crystal & system & theory & Mo kinetic energy perpendicular to the surface at 13.97 fs [eV] & Mo kinetic energy perpendicular to the surface at 27.17 fs [eV] & Mo kinetic energy perpendicular to the surface at 42.57 fs [eV] & Mo kinetic energy perpendicular to the surface at 57.97 fs [eV] & Mo kinetic energy perpendicular to the surface at 77.77 fs [eV] & Mo kinetic energy perpendicular to the surface at 104.17 fs [eV] \\
\hline
surface obtained by adding 14.3 H atoms per nm² to bare Mo(110) & recoil ejection of Mo from the surface, kick along the outward normal to Mo, 10 Mo-Mo and 3 Mo-H bonds to the surface, 1.08 Å below the highest atom, 0.84 nm² cell at 0 K, one trajectory at 8.582 eV recoil & r²SCAN molecular dynamics & 7.32 & 6.13 & 4.90 & 3.77 & 2.54 & 1.53 \\